DFT results

crystal & symmetry & theory & remark & K$_{0}$ [GPa] \\
\hline
La2Pd2PBiO2 & P4mm & SevenNet-0 (machine-learned potential) & doubtful: it relaxed to a cell whose proportions differ from the given one's by over 8% & 57 \\
Ta$_{3}$NbC$_{2}$N$_{2}$ & Pmm2, No. 25 & PET-OMat-S (machine-learned potential) & - & 304 \\
Hf3TiGa4Sb4 & I4mm & PET-OMat-S (machine-learned potential) & - & 82 \\
RhPt$_{2}$Al$_{2}$ & P$\bar{3}$m1, No. 164 & DFT-HSE06 & - & 190 \\
La3YO & Pm-3m & MACE-MPA-0 (machine-learned potential) & - & 54 \\
Mg$_{2}$CdHgSSe$_{3}$ & Amm2, No. 38 & DFT-PBEsol & - & 51 \\
Na6OSe2 & P-3m1 & DFT-PBEsol & - & 31 \\
BeMgSn2As4 & I-42m & PET-OMAD-S (machine-learned potential) & - & 56 \\
In$_{2}$GaN$_{3}$ & Pm, No. 6 & SevenNet-0 (machine-learned potential) & - & 127 \\
TiSi3C4 & P3m1 & DFT-PBEsol & - & 204 \\
AuSbSn & F$\bar{4}$3m, No. 216 & DFT-PBEsol & - & 79 \\
Dy$_{2}$AsO$_{2}$ & I4/mmm, No. 139 & SevenNet-l3i5 (machine-learned potential) & - & 70 \\
CsGeSbCl$_{6}$ & P312, No. 149 & PET-OMAD-S (machine-learned potential) & - & 13 \\
Sc$_{2}$BiSbO$_{8}$ & Cmmm, No. 65 & DFT-PBEsol & - & 172 \\
CdGa4P4S & R3m & DFT-PBEsol & - & 80 \\
CaAuGaAl$_{2}$ & I4mm, No. 107 & PET-OMat-S (machine-learned potential) & - & 73 \\
K2PbBiSb & Ima2 & PET-MAD-S 1.6 (machine-learned potential) & - & 13 \\
Mg$_{3}$ZnTi$_{2}$O$_{8}$ & R$\bar{3}$m, No. 166 & rigid-ion Morse (force field) & - & 161 \\
AgGaGeSeS3 & P1 & DFT-PBEsol & - & 38 \\
Pd7Al & Fm-3m & EAM (force field) & - & 173 \\
RhClI$_{2}$ & C2/m, No. 12 & optB88-vdW & - & 21 \\
In$_{2}$Ga$_{5}$P$_{3}$Sb$_{4}$ & R3m, No. 160 & PET-OMat-S (machine-learned potential) & - & 51 \\
CaLuLiS$_{3}$ & C2/m, No. 12 & DFT-PBEsol & - & 64 \\
WAlSe$_{4}$ & C2/m, No. 12 & PET-MAD-S 1.6 (machine-learned potential) & - & 60 \\